crystal	space group	method	DOS near EF (about ±0.2 eV) [states/eV per atom]
Ag2CdPbS3Te	Cm	DFT-LDA	0.268